Calculated properties

| Crystal | Symmetry | System | Method | Energy per atom referenced to the Pm-ordered phase with 50% unlike pairs [meV per atom] |
|---|---|---|---|---|
| Mo4S5Se3 | Pm | Pm ordering, 55% unlike pairs | SevenNet-l3i5+D3(BJ) (machine-learned potential) | -5.213 |
| MgZnGe2O4 | Pm | Pm order with 42% unlike pairs | MACE-MPA-0 (machine-learned potential) | -84.45 |